DFT results

amorphous form of InGaZnO4, O atom (neighbours Ga at 1.80 Å (which has 4 O), Zn at 1.90 Å (4 O), Zn at 1.95 Å (4 O)), no defects, quench #2, broadening = 1 eV, energy calibrated to expt. ZnO peak | r2SCAN with a full core hole (remark: such values missed their lab check; a learned potential made the glass) | onset of the O K-edge absorption (where the cross-section reaches 0.25 Mb): 532.29 eV | centroid of the O K-edge absorption (over 528 to 548 eV): 538.46 eV | peak energy of the O K-edge absorption (the only peak): 535.4 eV
amorphous In-Ga-Zn oxide (In:Ga:Zn = 5:1:6), O atom (of a hydroxyl; neighbours In at 2.16 Å (which has 6 O), Zn at 2.16 Å (5 O), Zn at 2.18 Å (5 O); H at 0.966 Å; 0.97 Å from the defect) at interstitial H (charge +1; as a hydroxyl; nearest metals Zn at 2.6 Å, Zn at 2.6 Å, In at 2.6 Å, Zn at 2.8 Å and Zn at 2.8 Å), 1 eV broadening, energy scale calibrated to ZnO's measured peak | r2SCAN with half a core hole (remark: such values missed their lab check; a learned potential made the glass; includes a lasting rearrangement of the glass) | onset of the O K-edge absorption (where the cross-section reaches 0.25 Mb): 533.25 eV | centroid of the O K-edge absorption (over 528 to 548 eV): 540.05 eV | peak energy of the O K-edge absorption (1st of 4 peaks): 535.2 eV | peak energy of the O K-edge absorption (2nd of 4 peaks): 539.6 eV | peak energy of the O K-edge absorption (3rd of 4 peaks): 541.1 eV | peak energy of the O K-edge absorption (4th of 4 peaks): 547.5 eV
amorphous oxide with a metal composition of In:Ga:Zn = 2:1:2, O atom (neighbours Zn at 1.91 Å (which has 4 O), In at 2.14 Å (5 O), In at 2.21 Å (6 O), Zn at 2.24 Å (5 O)), no defects, quench #2, broadening = 1 eV, energy calibrated to expt. ZnO peak | LAK with a full core hole on r2SCAN geometries (remark: such values missed their lab check; a learned potential made the glass) | onset of the O K-edge absorption (where the cross-section reaches 0.25 Mb): 531.46 eV | centroid of the O K-edge absorption (over 528 to 548 eV): 538.31 eV | peak energy of the O K-edge absorption (1st of 3 peaks): 534.0 eV | peak energy of the O K-edge absorption (2nd of 3 peaks): 536.5 eV | peak energy of the O K-edge absorption (3rd of 3 peaks): 539.6 eV
amorphous In-Zn mixed oxide with a molar In-to-Zn ratio of 1:3, O atom (neighbours Zn at 1.94 Å (which has 5 O), Zn at 1.99 Å (4 O), Zn at 2.00 Å (4 O), Zn at 2.01 Å (4 O)), no defects, quench #3, broadening = 1 eV, energy calibrated to expt. ZnO peak | r2SCAN with half a core hole (remark: such values missed their lab check; a learned potential made the glass) | onset of the O K-edge absorption (where the cross-section reaches 0.25 Mb): 532.09 eV | centroid of the O K-edge absorption (over 528 to 548 eV): 538.66 eV | peak energy of the O K-edge absorption (1st of 2 peaks): 536.2 eV | peak energy of the O K-edge absorption (2nd of 2 peaks): 542.9 eV
amorphous oxide with a metal composition of In:Ga:Zn = 5:1:3, O atom (of a hydroxyl; neighbours In at 2.18 Å (which has 6 O), Zn at 2.20 Å (6 O), In at 2.25 Å (6 O); H at 0.978 Å; 0.98 Å from the defect) at interstitial H (charge +1; as a hydroxyl; nearest metals In at 2.6 Å, Zn at 2.6 Å, In at 2.6 Å, In at 2.6 Å and In at 2.7 Å), 1 eV line broadening, absolute energy scale set by the measured peak of ZnO | r2SCAN with half a core hole (remark: such values missed their lab check; a learned potential made the glass) | onset of the O K-edge absorption (where the cross-section reaches 0.25 Mb): 533.39 eV | centroid of the O K-edge absorption (over 528 to 548 eV): 539.77 eV | peak energy of the O K-edge absorption (1st of 2 peaks): 537.6 eV | peak energy of the O K-edge absorption (2nd of 2 peaks): 540.3 eV
amorphous Ga2O3, O atom (neighbours Ga at 1.82 Å (which has 4 O), Ga at 1.88 Å (5 O), Ga at 1.97 Å (6 O)), defect-free, quenched sample 2, 1 eV broadening, energy scale calibrated to ZnO's measured peak | r2SCAN with half a core hole (remark: such values missed their lab check; a learned potential made the glass) | onset of the O K-edge absorption (where the cross-section reaches 0.25 Mb): 533.00 eV | centroid of the O K-edge absorption (over 528 to 548 eV): 539.33 eV | peak energy of the O K-edge absorption (1st of 3 peaks): 535.3 eV | peak energy of the O K-edge absorption (2nd of 3 peaks): 538.9 eV | peak energy of the O K-edge absorption (3rd of 3 peaks): 543.2 eV
amorphous oxide with a metal composition of In:Ga:Zn = 4:2:3, mean spectrum of 8 random O atoms, no defects, quench #4, broadening = 1 eV, energy calibrated to expt. ZnO peak | r2SCAN with a full core hole (remark: such values missed their lab check; a learned potential made the glass) | onset of the O K-edge absorption (where the cross-section reaches 0.25 Mb): 531.74 eV | centroid of the O K-edge absorption (over 528 to 548 eV): 538.58 eV | peak energy of the O K-edge absorption (the only peak): 534.5 eV
amorphous In-Ga mixed oxide with a molar In-to-Ga ratio of 3:1, O atom (neighbours In at 2.01 Å (which has 4 O), In at 2.08 Å (6 O), In at 2.11 Å (5 O)), no defects, quench #2, broadening = 1 eV, energy calibrated to expt. ZnO peak | LAK with a full core hole on r2SCAN geometries (remark: such values missed their lab check; a learned potential made the glass) | onset of the O K-edge absorption (where the cross-section reaches 0.25 Mb): 530.75 eV | centroid of the O K-edge absorption (over 528 to 548 eV): 538.46 eV | peak energy of the O K-edge absorption (1st of 5 peaks): 532.9 eV | peak energy of the O K-edge absorption (2nd of 5 peaks): 535.2 eV | peak energy of the O K-edge absorption (3rd of 5 peaks): 538.9 eV | peak energy of the O K-edge absorption (4th of 5 peaks): 543.6 eV
amorphous oxide with a metal composition of In:Ga:Zn = 2:2:1, O atom (neighbours Ga at 1.88 Å (which has 4 O), In at 2.09 Å (5 O), In at 2.18 Å (6 O)), no defects, quench #1, broadening = 1 eV, energy calibrated to expt. ZnO peak | r2SCAN with half a core hole (remark: such values missed their lab check; a learned potential made the glass) | onset of the O K-edge absorption (where the cross-section reaches 0.25 Mb): 531.75 eV | centroid of the O K-edge absorption (over 528 to 548 eV): 538.48 eV | peak energy of the O K-edge absorption (1st of 2 peaks): 533.6 eV | peak energy of the O K-edge absorption (2nd of 2 peaks): 536.7 eV
amorphous oxide with a metal composition of In:Ga:Zn = 1:3:6, O atom (neighbours Zn at 1.90 Å (which has 4 O), Zn at 1.92 Å (4 O), Zn at 2.14 Å (4 O), In at 2.15 Å (5 O)), no defects, quench #4, broadening = 1 eV, energy calibrated to expt. ZnO peak | LAK with a full core hole on r2SCAN geometries (remark: such values missed their lab check; a learned potential made the glass) | onset of the O K-edge absorption (where the cross-section reaches 0.25 Mb): 532.12 eV | centroid of the O K-edge absorption (over 528 to 548 eV): 538.39 eV | peak energy of the O K-edge absorption (1st of 4 peaks): 533.7 eV | peak energy of the O K-edge absorption (2nd of 4 peaks): 536.5 eV | peak energy of the O K-edge absorption (3rd of 4 peaks): 543.2 eV | peak energy of the O K-edge absorption (4th of 4 peaks): 545.8 eV
amorphous In-Ga mixed oxide with a molar In-to-Ga ratio of 1:1, O atom (of a hydroxyl; neighbours Ga at 1.90 Å (which has 4 O), In at 2.28 Å (6 O), In at 2.56 Å (7 O); H at 0.979 Å; 0.98 Å from the defect) at interstitial H (charge +1; as a hydroxyl; nearest metals Ga at 2.4 Å, In at 2.7 Å, Ga at 3.0 Å, Ga at 3.0 Å and In at 3.1 Å), 1 eV line broadening, absolute energy scale set by the measured peak of ZnO | r2SCAN with a full core hole (remark: such values missed their lab check; a learned potential made the glass) | onset of the O K-edge absorption (where the cross-section reaches 0.25 Mb): 533.62 eV | centroid of the O K-edge absorption (over 528 to 548 eV): 539.39 eV | peak energy of the O K-edge absorption (1st of 3 peaks): 536.6 eV | peak energy of the O K-edge absorption (2nd of 3 peaks): 538.4 eV | peak energy of the O K-edge absorption (3rd of 3 peaks): 542.0 eV
amorphous In2O3, O atom (of those within 4 Å) whose 1s level changes most at an O vacancy (charge 0) | LAK with a full core hole on r2SCAN geometries (remark: such values missed their lab check; a learned potential made the glass; most sites may ionize in a larger cell; some sites aren't minima in HSE06; some sites include a lasting rearrangement of the glass) | onset of the O K-edge absorption (where the cross-section reaches 0.25 Mb, with 1 eV broadening, calibrated to ZnO's measured peak, mean over 12 sites): 530.97 eV | onset of the O K-edge absorption (where the cross-section reaches 0.25 Mb, with 1 eV broadening, calibrated to ZnO's measured peak, lowest of 12 sites): 530.27 eV | onset of the O K-edge absorption (where the cross-section reaches 0.25 Mb, with 1 eV broadening, calibrated to ZnO's measured peak, highest of 12 sites): 531.53 eV | scatter (1σ) of the onset of the O K-edge absorption (over 12 sites): 0.37 eV | onset of the O K-edge absorption (where the cross-section reaches 0.25 Mb, with 1 eV broadening, calibrated to ZnO's measured peak, mean over the 5 sites where it's bonded to 3 In): 530.82 eV | onset of the O K-edge absorption (where the cross-section reaches 0.25 Mb, with 1 eV broadening, calibrated to ZnO's measured peak, mean over the 7 sites where it's bonded to 4 In): 531.07 eV
amorphous In-Ga-Zn oxide (In:Ga:Zn = 1:1:2), O atom (neighbours Ga at 1.83 Å (which has 4 O), Zn at 1.87 Å (4 O), Zn at 1.93 Å (4 O)), defect-free, quenched sample 4, 1 eV broadening, energy scale calibrated to ZnO's measured peak | LAK with a full core hole on r2SCAN geometries (remark: such values missed their lab check; a learned potential made the glass) | onset of the O K-edge absorption (where the cross-section reaches 0.25 Mb): 532.05 eV | centroid of the O K-edge absorption (over 528 to 548 eV): 538.40 eV | peak energy of the O K-edge absorption (1st of 2 peaks): 535.4 eV | peak energy of the O K-edge absorption (2nd of 2 peaks): 539.8 eV
amorphous oxide with a metal composition of In:Ga:Zn = 4:1:1, O atom (neighbours Ga at 1.91 Å (which has 4 O), Zn at 2.04 Å (4 O), In at 2.14 Å (5 O), In at 2.21 Å (6 O); 3.8 Å from the defect) at an O vacancy (charge +2; the missing O was bonded to 2 In, 1 Ga and 1 Zn; nearest metals Ga at 2.3 Å, In at 2.3 Å, In at 2.5 Å, Zn at 2.7 Å and In at 3.6 Å), 1 eV line broadening, absolute energy scale set by the measured peak of ZnO | LAK with a full core hole on r2SCAN geometries (remark: such values missed their lab check; a learned potential made the glass; includes a lasting rearrangement of the glass) | onset of the O K-edge absorption (where the cross-section reaches 0.25 Mb): 532.25 eV | centroid of the O K-edge absorption (over 528 to 548 eV): 538.75 eV | peak energy of the O K-edge absorption (1st of 3 peaks): 534.0 eV | peak energy of the O K-edge absorption (2nd of 3 peaks): 540.3 eV | peak energy of the O K-edge absorption (3rd of 3 peaks): 545.0 eV
amorphous oxide with a metal composition of In:Ga:Zn = 2:1:1, O atom (neighbours Ga at 1.80 Å (which has 4 O), Ga at 1.81 Å (4 O), In at 2.60 Å (6 O)), no defects, quench #2, broadening = 1 eV, energy calibrated to expt. ZnO peak | r2SCAN with half a core hole (remark: such values missed their lab check; a learned potential made the glass) | onset of the O K-edge absorption (where the cross-section reaches 0.25 Mb): 532.13 eV | centroid of the O K-edge absorption (over 528 to 548 eV): 539.09 eV | peak energy of the O K-edge absorption (1st of 3 peaks): 535.2 eV | peak energy of the O K-edge absorption (2nd of 3 peaks): 538.3 eV | peak energy of the O K-edge absorption (3rd of 3 peaks): 545.8 eV
amorphous oxide with a metal composition of In:Ga:Zn = 1:1:4, O atom (neighbours Ga at 1.82 Å (which has 4 O), Zn at 1.96 Å (4 O), Zn at 1.98 Å (4 O)), no defects, quench #1, broadening = 1 eV, energy calibrated to expt. ZnO peak | LAK with a full core hole on r2SCAN geometries (remark: such values missed their lab check; a learned potential made the glass) | onset of the O K-edge absorption (where the cross-section reaches 0.25 Mb): 532.15 eV | centroid of the O K-edge absorption (over 528 to 548 eV): 538.36 eV | peak energy of the O K-edge absorption (1st of 3 peaks): 534.3 eV | peak energy of the O K-edge absorption (2nd of 3 peaks): 537.3 eV | peak energy of the O K-edge absorption (3rd of 3 peaks): 543.4 eV